When an H atom (neighbours Ga at 1.64 Å (which has 3 O), In at 1.98 Å (5 O); nearest O at 2.52 and 2.55 Å) at interstitial H (charge -1; as H on metal; nearest metals Ga at 1.6 Å, In at 2.0 Å, In at 3.1 Å, In at 3.3 Å and In at 3.4 Å) in a-InGaZnO (In:Ga:Zn = 4:1:1) is calculated with HSE06 on r2SCAN geometries (remark: such values missed their lab check, which had only other elements; a learned potential made the glass; usually not the lowest form at this charge; includes a lasting rearrangement of the glass), the C_Q(²H) is 0.079 MHz and the asymmetry parameter of the nuclear quadrupole interaction is 0.12.
When a Zn atom (neighbours O at 1.91, 1.96, 1.98 and 1.99 Å; nearest metal Zn at 2.71 Å; 2.54 Å from the defect) at interstitial H (charge +1; as a hydroxyl; nearest metals Zn at 2.5 Å, Zn at 2.5 Å, Zn at 2.6 Å, Ga at 3.1 Å and In at 3.6 Å) in a-InGaZnO (In:Ga:Zn = 1:3:6) is calculated with LAK ΔSCF on r2SCAN geometries (remark: not checked against measurements; a learned potential made the glass; includes a lasting rearrangement of the glass; without the cell's charged background, about 0.2 eV higher per unit of positive charge), the E_B(Zn 2p) − ⟨E_B(Zn 2p, defect-free film)⟩ is 0.45 eV.
We ran LDA on zinc blende Al0.75Sc0.25N with compensating vacancies on 2.08% of the cation sites and compensating vacancies on 2.08% of the N sites (stress-free, one quasi-random Al35Sc12N47 cell) and found that its lattice parameter a is 4.459 Å.
When the strontium–vacancy complex (Sr_Zr–V_O) in monoclinic ZrO2 [P21/c] (charge +1, spin 1/2, on the O site with 3 Zr at a mean 2.09 Å, about C1 symmetry, nucleus: Sr with 7 O at 2.29 to 3.01 Å, part of the defect, 4.24 Å from the atom with the most spin) is calculated with PBEsol on HSE06 geometries (remark: this charge is never the stable one), the nuclear quadrupole coupling constant of ⁸⁷Sr is 109 MHz and the spin density integrated over the atom's Voronoi cell is 0.006 electrons.
We ran HSE06 on boron at the oxygen position in rhombohedral LaAlO3 [R-3c] (remark: r2SCAN misplaces the host's 4f levels; an unsure finite-size correction; the host's gap may be too narrow) and found that its (5+/3+) charge transition level above the VBM is 2.99 eV and its (5+/3+) charge transition level below the CBM is 2.49 eV.
When the chlorine–zirconium complex (Cl_O–Zr_Al) in corundum (Al2O3) (charge 0, spin 1, about C1 symmetry, nucleus: O with 3 Al at 1.82 to 1.95 Å and 1 Zr at 2.31 Å, 2.31 Å from the atom with the most spin) is calculated with DD-PBE0 on HSE06 geometries (remark: the ground state is unsure; the sign means little, as η is near 1), the ¹⁷O quadrupole coupling constant is 2.78 MHz.
We ran r²SCAN on interstitial Li in Mo2C [Pbcn] and found that its Bader charge on Li is 0.76 e, its atomic magnetic moment of lithium is 0 μB, its Ω_rel is 7.5 Å³, its shortest lithium-carbon distance is 2.24 Å and its shortest lithium-molybdenum distance is 2.28 Å.
We ran HSE06-D3(BJ)//r2SCAN+rVV10 on the ligand transfer O* + PCl3 → O-PCl2* + Cl*, which hands Cl to a top Ti atom (originally bonded to 5 O) on adsorbate-free rutile-type TiO2(110) (lateral cell area of 1.15 nm²) (remark: not checked against measurements; its electronic state is in doubt; sensitive to the slab's thickness; the surface has already gained unpaired spins) and found that its adsorption energy before reaction (negative if bound) is -0.65 eV.
We ran PW6B95-D3(BJ)//ωB97X-D3(BJ) on the gas-phase protolysis MoCp2Cl2 + HCl → MoCpCl3 + CpH (remark: the same calculation in ωB97M-V missed its lab check on activation energies; spin-contaminated; part of the path wasn't followed, so the barrier may be higher) and found that its enthalpy barrier at 298 K with respect to the free reactants on the singlet potential energy surface is 135.3 kJ mol⁻¹.
When a normal As-As bond with an extra H atom near the Al2O3/In0.5Ga0.5As(001) interface with As termination (in In0.5Ga0.5As, 1.2 Å from the lower As-terminated In0.5Ga0.5As(001)/Al2O3 interface (no. 2)) is calculated with HISS (remark: one site in one model; a metastable level in HSE06; includes a wider rearrangement of the stack; the same calculation in HSE06 missed its lab check), the E(0/-1) − E_V, with E_V of In0.5Ga0.5As is 0.49 eV.
When an amorphous HfO2 surface with an initial OH density of 6.7 nm⁻², after uptake of 6.7 HCl nm⁻² (lateral cell area of 1.20 nm²) is calculated with RPBE//r2SCAN+rVV10 (remark: a rebuilt layer, which a real surface needn't reach; one patch of a glass that a learned potential made), the change in vacuum level on surface modification, aligned to the potential in the slab interior is 1.74 eV.
When the reaction Ir(C2H4)2(Cp)* → Ir(C2H4)(Cp)* + C2H4* on Ir(211) precovered with 7.7 NH per nm² (simulation cell of 1.82 nm² in the surface plane) is calculated with optB88-vdW//rev-vdW-DF2 (remark: the same calculation in rev-vdW-DF2 missed its lab check on clean surfaces' barriers; an adsorbate's ring lies on the surface, and has nearly left its metal; the barrier may be too high, as the path starts above the reactants' lowest state; DFT didn't follow the whole path), the barrier height from the adsorbed reactant to the transition state is 0.24 eV.
We ran PBEsol on r2SCAN geometries on an extra Al atom in amorphous As2Se3 (mean over cells' lowest sites) (remark: not checked against measurements; a learned potential made the glass; the guest binds to a flaw of the glass in some cells; a charge between them is left out, as it didn't stay on the guest) and found that its (3+/+) charge transition level above the VBM is 0.00 eV.
When CH3CHCH3(ads) → CH3CCH3(ads) + H(ads) on Al/Cu-terminated θ-CuAl2(101) is calculated with optB88-vdW//rev-vdW-DF2 (remark: not checked against measurements), the reaction energy relative to isolated adsorbed species, without coadsorbate interactions is 0.66 eV.
When the reaction H2* → 2 H* on Ni/Si-terminated NiSi(111) precovered with 1.9 (EtCp) per nm² (simulation cell of 1.54 nm² in the surface plane) is calculated with harmonic transition-state theory on r2SCAN+rVV10//rev-vdW-DF2 (remark: the same calculation in rev-vdW-DF2 missed its lab check on clean surfaces' barriers), the log10 k_f(200 °C) in s⁻¹ is 9.1, the log10 k_f(300 °C) in s⁻¹ is 9.3, the log10 k_f(400 °C) in s⁻¹ is 9.5 and the log10 of the reverse rate constant in s⁻¹ at 300 °C, per site at unit coverages is -0.1.
We ran r²SCAN on an In atom (bonded to 6 O; 2.72 Å from the defect) at interstitial H (charge +1; as a hydroxyl; nearest metals In at 2.4 Å, In at 2.6 Å, In at 2.7 Å, In at 2.8 Å and In at 3.1 Å) in amorphous In-Ga-Zn oxide (In:Ga:Zn = 10:1:1) (remark: not checked against measurements; a learned potential made the glass; without the cell's charged background, about 0.2 eV higher per unit of positive charge; with the core hole its sign may differ) and found that its initial-state In 1s binding energy relative to the average for indium in the defect-free film is 0.02 eV and its initial-state ΔBE(In 1s) vs. the same atom without the defect is 0.14 eV.
We ran HISS on Sn on Si's site near the interface of SiO2 on Si0.75Ge0.25(001) strained to Si (z = 1.1 Å into a-SiO2 (z = 0 at interface 1), bonding neighbors: 4 O) (remark: one site in one model; the same calculation in HSE06 missed its lab check) and found that its spacing of the (q/q−1) and (q+1/q) charge transition levels, U_eff = ε(q/q−1) − ε(q+1/q), at q = -1 is -1.15 eV.
We ran r2SCAN+rVV10 on Al_4/θ-TaN(0001):NH (1 ML, on the next N sites) (adsorption only, no surface reaction) (remark: this method missed its lab check; rests on an intact structure that is metastable against reacting with the surface; the program warned about an electronic state; the slab's magnetism may be an artefact; an idealized termination) and found that its energy of the non-flat (heaped or upright) geometry referenced to the flat-lying geometry is -0.91 eV.
We ran transition-state theory on r2SCAN+rVV10 on one triplet O2 molecule in amorphous Nb2O5 (at one cell's bottleneck, in a ring of 5 Nb and 5 O atoms, centred 2.16 Å from the nearest atom of the undisturbed glass, closest contact O to O 2.47 Å) (remark: not checked against measurements; a learned potential made the glass; the search can miss sites where the gas takes an electron or reacts; uncertain by an order of magnitude or more; a real film may be far more permeable) and found that its common logarithm of that cell's permeation coefficient in mol/(m s Pa) for a dilute gas at 25 °C is -38.6, its common logarithm of that cell's permeation coefficient in mol/(m s Pa) for a dilute gas at 200 °C is -30.1 and its common logarithm of that cell's permeation coefficient in mol/(m s Pa) for a dilute gas at 400 °C is -25.8.
When the scission by aqueous OH⁻ of the Ta–N bond in a TaO(OH)2-NHTaO(OH)2 cluster modeling the oxidized surface of tantalum nitride (3 additional explicit water molecules, 1 M etchant, hydrolysis) is calculated with PBE0-D3(BJ)/SMD//B3LYP-D4 (remark: this method missed its lab check; includes the metal's uptake of water; the metal may hold too few waters; forms with a further bridge, which can be much lower, were left out), the free energy of the pre-reaction complex with respect to the isolated reactants at 25 °C is -142.9 kJ mol⁻¹, the activation free energy ΔG‡ for breaking the Ta-N bond at 25 °C (referenced to infinitely separated reactants) is -105.4 kJ mol⁻¹ and the ΔG_PC relative to isolated reactants (T = 25 °C) is -182.9 kJ mol⁻¹.
We ran transition-state theory on RPBE with PBEsol's prefactor on one adsorbed Ti atom on an Ru(10-10) substrate (remark: the same calculation in r2SCAN+rVV10 missed its lab check on barriers; the program warned about an electronic state; the slab's magnetism may be an artefact) and found that its single-path hopping rate in the most favourable direction at 25 °C is 8.7e+10 s⁻¹ and its single-path hopping rate in the most favourable direction at 100 °C is 1.9e+11 s⁻¹.
When an N atom (in C8H19MoN2S; bonded to C and Mo; one of 2 alike) of the adsorbed product of the step O-Mo(NtBu)2(NMe2)* + H2S → O-Mo(NtBu)2(SH)* + HNMe2 (earlier: Mo(NtBu)2(NMe2)2 binds at O-H and loses NMe2 as HNMe2) on (101) face of alpha-cristobalite SiO2 carrying 4.9 hydroxyls per square nanometre as single silanols (adsorbate coverage of 0.61 per nm²) is calculated with HSE06 ΔSCF on r2SCAN+rVV10 geometries (remark: its lab check passed, but had no case like this; the product may have lower forms), the N 1s core-level binding energy (CLBE, from the surface's pre-adsorption vacuum level, aligned to one measured peak) is 403.11 eV.
We ran HISS on molybdenum at the tin position in tetragonal rutile SnO2 (total spin moment of 0 μB in the +2 charge state and 1 μB in the +1 charge state) (remark: such values missed their lab check) and found that its vertical emission energy for radiative electron capture at charge state +2 is 1.54 eV, its Franck-Condon photoionization energy for electron release from charge +1 is 3.54 eV, its E_em for hole capture at q = +1 (vertical, if radiative) is 0.51 eV and its Franck-Condon photoionization energy for hole release from charge +2 is 2.51 eV.
We ran PBEsol (partly with r2SCAN force constants) + T-matrix and Boltzmann transport on manganese at the gallium position in zinc blende GaSb (q = -1, S = 5/2, without phonon–carrier scattering, n_def = 1×10²⁰ cm⁻³) (remark: the same calculation in r2SCAN missed its lab check on dopants that give free carriers; the defect's scattering is probably a little low; leaves out scattering by the defect's spin or reorientation; the host's gap nearly or wholly closes in this functional) and found that its average phonon-defect scattering rate at 0.5 THz due to force-constant changes only is 0.14 ns⁻¹, its average phonon-defect scattering rate at 1 THz due to force-constant changes only is 5.8 ns⁻¹, its average phonon-defect scattering rate at 1.5 THz due to force-constant changes only is 48 ns⁻¹, its average phonon-defect scattering rate at 2 THz due to force-constant changes only is 35 ns⁻¹ and its average phonon-defect scattering rate at 3 THz due to force-constant changes only is 4.0 ns⁻¹.
We ran r2SCAN on r2SCAN+rVV10 geometries on one Ar atom in a-MgAl2O4 (at one cell's bottleneck, in a ring of 3 Al, 3 Mg and 6 O atoms, centred 1.5 Å from the nearest atom of the undisturbed glass, closest contact Ar to Mg 2.57 Å) (remark: not checked against measurements; a learned potential made the glass; bonds of the glass change) and found that its permeation barrier (highest point on the lowest-barrier path through the glass, relative to the free gas) is 4.41 eV and its E_TS − E_min for diffusion (TS: highest point of the easiest path through the glass, min: lowest-energy site) is 2.74 eV.
We ran PBEsol on interstitial Au in cubic Y2O3 [Ia-3] (in the lowest form on its migration path) (remark: not checked against measurements) and found that its lowest eigenvalue of the elastic dipole tensor in charge state +1, with the Fermi level at the VBM (positive for lattice expansion) is 7.1 eV, its intermediate principal component of the defect elastic dipole in charge state +1, Fermi energy at the valence-band maximum, positive for a defect that expands the host is 15.7 eV and its largest eigenvalue of the defect force-dipole tensor at charge +1, with the Fermi level at the valence band edge (positive when the defect expands the lattice) is 19.7 eV.
When a regular C-C bond near the interface of SiO2 on the polar faces of 4H-SiC (model 4) (1.1 Å into the 4H-SiC from interface 1, the Si face, (0001), of 4H-SiC against SiO2, total charge 0, reaction: C-C + H2S → C-SH + H-C) is calculated with HISS (remark: one path at one site in one model; an end point may not be fully relaxed; more than one step, with one saddle converged; the path dips below its end; not checked against measurements), the barrier height for the reverse reaction is 2.08 eV.
When antipolar Pbca Hf0.5Zr0.5O2 co-doped with 6.25% Sc on the cation sublattice and 3.12% Cl on the anion sublattice (fully relaxed Hf15Zr15Sc2O62Cl2 supercell, one special quasi-random structure) is calculated with HSE06 on r2SCAN+rVV10 geometries (remark: not checked against measurements), the relative energy (polar Pca2_1 phase = 0) is -12.5 meV per formula unit.
When a C atom (in C2H5; bonded to 2 H and C, and to O of the surface) of reacted GaEt3 (split into C4H10Ga (on O) and C2H5CuO (with CuO from the slab, with no bond to the surface)) on bare Cu2O(111) surface (adsorbate coverage of 0.81 per nm²) is calculated with HSE06 ΔSCF on r2SCAN+rVV10 geometries (remark: its lab check passed, but had no case like this; another termination may be more stable; the surface is metastable, as it has a lower form; includes a rearrangement of the slab; other products may be lower), the C 1s core-level binding energy (CLBE, from the surface's pre-adsorption vacuum level, aligned to one measured peak) is 291.00 eV.
When a vacancy on the Ga site near the interface of SiO2 and GaN (1-100) (1.5 Å deep in GaN, measured from interface 2, 4-fold coordinated by N) is calculated with HSE06 (remark: one site in one model; the defect moves or rebonds away from this site; this method missed its lab check), the E(+3/+1) − E_V, with E_V of GaN is 0.73 eV, the thermodynamic transition level (+3/+1), energy below the conduction band edge of GaN is 2.48 eV, the thermodynamic transition level ε(+3/+1) relative to the valence band maximum of amorphous SiO2 is 2.01 eV, the E_CBM(a-SiO2) − ε(+3/+1) is 5.47 eV, the E(+1/0) − E_V, with E_V of GaN is 0.90 eV and the thermodynamic transition level (+1/0), energy below the conduction band edge of GaN is 2.31 eV.
When one selenium atom on free-standing monolayer hexagonal BN with a four-atom pore made by removing one B and its three neighbours (at its landing spot on the sheet) is calculated with r2SCAN+rVV10 (remark: bonds of the sheet break open), the distance from the midplane of the sheet is 1.38 Å, the Bader charge on Se is -0.80 e, the m_Se within the PAW augmentation sphere is 0.00 μB, the smallest separation between the guest selenium and any boron atom of the host sheet is 1.96 Å, the displacement of the most displaced sheet atom is 0.65 Å and the M_tot (spin) is 0.00 μB.
We ran r2SCAN ΔSCF on r2SCAN+rVV10 geometries on a surface Al atom (bonded to F and 3 N; 1.7 Å below the adsorbate-free surface's top heavy atom; one of 3 alike) beside intact adsorbed aniline on AlN(0001) with 3/4 ML of F (1 ML = one per top-layer Al atom) (adsorbate coverage of 1.00 per nm²) (remark: its lab check passed, but had no case like this; the slab has an unscreened polarization field; the slab's own field lowers the top's lines by roughly 0.55 eV against the substrate's; its calibration, in a metal, may not carry over; a bond of the surface opens) and found that its Al 2p3/2 core-level binding energy (CLBE, from the surface's pre-adsorption vacuum level, aligned to one measured peak) is 79.71 eV.